NaBiAsBr in R3m by PBE+D3(BJ) -> conduction-band effective mass 0.31 mₑ
Hf3VO8 in Cm by DFT-r2SCAN (remark: doubtful) -> conduction-band effective mass 4.76 mₑ
Cd2Zn3S4Se in R3m by DFT (LDA) -> conduction-band effective mass 0.11 mₑ
M'-lutetium tantalate in P2/c by DFT-r2SCAN -> conduction-band effective mass 2.03 mₑ
Hf<sub>2</sub>SnGeO<sub>8</sub> in Pm by SCAN -> conduction-band effective mass 0.47 mₑ
Be<sub>3</sub>ZnSTe<sub>3</sub> in R3m by PBEsol+D3(BJ)+U -> conduction-band effective mass 0.35 mₑ
BaSrZrTiO<sub>6</sub> in Pmmm by DFT (LDA) -> conduction-band effective mass 0.56 mₑ
Mo<sub>4</sub>SeS<sub>3</sub>Te<sub>4</sub>, sheet by DFT-PBE -> conduction-band effective mass 0.73 mₑ